Compound & Symmetry & Case & Theory & Remark & Result \\
\hline
HZO & Pc & pair made of the H interstitial and La incorporated on the Hf sublattice (H_i–La_Hf), polar orthorhombic phase, Hf and Zr in alternate (001) planes, charge -1, spin 1/2, about C1 symmetry, nucleus: Zr with 7 O at 2.07 to 2.30 Å, with the most spin & PBEsol on HSE06 geometries & not checked against measurements; this charge is never the stable one & ⁹¹Zr quadrupole coupling constant C_Q 36.2 MHz \\
monoclinic zirconia & P2_1/c & pair made of Ta incorporated on the Zr sublattice and Mg incorporated on the Zr sublattice (Ta_Zr–Mg_Zr), charge -2, spin 1/2, about C1 symmetry, nucleus: Zr with 7 O at 1.98 to 2.37 Å, 3.87 Å from the atom with the most spin & hybrid DFT (HSE06) & not checked against measurements & ⁹¹Zr quadrupole coupling constant C_Q -31.3 MHz; electric field gradient asymmetry parameter 0.30 \\